formula; space group; case; functional; remark; result
the reaction Mo((CH3)3CN)* → Mo* + (CH3)3CN* on Si-terminated tetragonal MoSi2(112); -; -; harmonic transition-state theory on RPBE//rev-vdW-DF2; a much lower path may exist; "log10 of the forward rate constant in s⁻¹ (200 °C) -7.7; log10 of the forward rate constant in s⁻¹ (300 °C) -4.2; log10 of the forward rate constant in s⁻¹ (400 °C) -1.7; log10 of the backward rate constant in s⁻¹ (300 °C, per site at unit coverages) 2.1"
alpha-Al2O3; R-3c; C on O's site next to Si on Al's site, charge -1, C1 symmetry; PBEsol at r2SCAN's lattice; -; bond length C-Si (at the defect) 1.729 Å
AlN(101̄0) surface terminated by one NH₂ per top-layer Al and one H per top-layer N; -; reaction N-H* + HfCl4 → N-HfCl3* + HCl (first ligand exchange), 0.93 nm² cell; HSE06-D3(BJ)//r2SCAN+rVV10; "r2SCAN+rVV10 missed its lab check on barriers; other bonds change too"; "activation barrier (from the adsorbed state) 0.78 eV; transition-state energy (relative to the separated reactants) -1.69 eV; reverse barrier (from an intermediate) 0.58 eV; overall barrier (largest rise from any state to a later one, desorption included) 1.74 eV"
HCHO on unpassivated C54-TiSi₂(001); -; coverage 0.64 per nm², intact; rev-vdW-DF2; "not checked against measurements; the thin slab distorts; the surface is metastable, as it has a lower form"; adsorption energy (negative if bound) -2.36 eV
Cl on the Al site at the coincidence interface between NiAl(110) and O-terminated α-quartz SiO₂(0001); -; one solute atom per 1.74 nm², matched at 15:8 surface cells, rotated by 30°, SiO2 strained by 2.9% and 0.8%; r²SCAN; "not checked against measurements; an idealized interface, with no sites tried inside the SiO2; the partner has distorted; a lower, rearranged form isn't counted; the solute relaxes over 1 Å off that site"; segregation energy from a substitutional site in bulk NiAl (negative if bound) (most stable site) -4.17 eV
non-crystalline HfO₂ with 6.7 surface OH groups per square nanometer; -; "(cyclopentadienyl)tris(dimethylamido)hafnium adsorbed on a full inhibitor layer of pivalic acid (bound by tBuCOOH + OH* → C5H9O2* + H2O; 3.3 per nm²), less one molecule per cell,, 1.19 nm² cell, gas at 10 Pa"; transition-state theory on ωB97M-V//r2SCAN+rVV10; "not checked against measurements; one patch of a glass that a learned potential made; with estimated vibrations"; log10 of the equilibrium fractional coverage by the intact molecule, ignoring reactions (250 °C) -4.0
bare Ru(0001); -; "reaction [C5H9O2]* + Hf(NMe2)4 → NMe2* + [C5H9O2]Hf(NMe2)3* (Hf(NMe2)4 = tetrakis(dimethylamido)hafnium) at a full inhibitor layer of pivalic acid (bound by tBuCOOH → C5H9O2* + ½ H2; 3.8 per nm²), less one molecule per cell,, 1.57 nm² cell"; rev-vdW-DF2//r2SCAN+rVV10; "not checked against measurements; a chelated product may be lower; a product has no bond to the surface, and might desorb"; reaction energy (from the separated reactants to the adsorbed products) -0.42 eV
Si(111), with one CH3 on each top Si atom; -; recoil ejection of Si from the surface, kick along the outward normal to the Si atom, which has 4 Si-Si bonds to the surface and lies 3.09 Å below the highest atom, 1.15 nm² cell at 0 K; r2SCAN molecular dynamics; "this method missed its lab check on differences between elements' cohesive energies; it passes close to another atom; from the kinematics of one elastic head-on hit from behind, so not a sputtering threshold"; "minimum He ion energy to give the threshold recoil 36.8 eV; minimum Ne ion energy to give the threshold recoil 16.5 eV; minimum Ar ion energy to give the threshold recoil 16.6 eV; minimum Kr ion energy to give the threshold recoil 21.4 eV; minimum Xe ion energy to give the threshold recoil 27.7 eV; minimum electron energy to give the threshold recoil 176 keV"